## zinc-blende GeSi (space group F-43m), Gd on Ge's site
DD-RSH-CAM results
nearest-neighbor Gd-Si distance (charge state +1): 2.73 angstrom
off-center distance of the Gd dopant, charge state +1: 1.18 angstrom
nearest-neighbor Gd-Si distance (charge state 0): 2.73 angstrom
off-center distance of the Gd dopant, charge state 0: 1.14 angstrom
nearest-neighbor Gd-Si distance (charge state -1): 2.74 angstrom
off-center distance of the Gd dopant, charge state -1: 1.11 angstrom